Cu3PtZn (space group C2/m)
functional: vdW-DF-C09
formation energy: -0.18 eV/atom

GaIn3Se4, 2D sheet
functional: SevenNet-l3i5+D3(BJ) (machine-learned potential)
formation energy: -0.43 eV/atom

stannite-type Cu2GeHgS4
functional: SCAN
remark: doubtful: it includes the strain energy of another functional's geometry
formation energy: -0.37 eV/atom

BaLaCuS3 (space group P21/m)
functional: DFT (PBEsol)
formation energy: -1.74 eV/atom

BiHfTe (space group R-3m)
functional: MACE-MPA-0 (machine-learned potential)
remark: doubtful: it includes the strain energy of another functional's geometry
formation energy: -0.40 eV/atom

B2GaLuO6 (space group R-3)
functional: DFT (r2SCAN)
formation energy: -2.84 eV/atom

Br5PRb2 (space group I4mm)
functional: PET-OMat-S (machine-learned potential)
formation energy: -1.19 eV/atom

TaNb3Ru12 (space group Im-3m)
functional: GAM
formation energy: -0.13 eV/atom

Al3Au2Hf3Rh (space group P-62m)
functional: PET-MAD-S 1.6 (machine-learned potential)
formation energy: -0.76 eV/atom

Cr4VW3 (space group P4/mmm)
functional: DFT (r2SCAN)
formation energy: 0.11 eV/atom

Zn5Se2Te3 (space group Imm2)
functional: DFT (PBEsol)
formation energy: -0.49 eV/atom

Hg4SSeTe6Zn4 (space group Cm)
functional: DFT (PBEsol)
formation energy: -0.28 eV/atom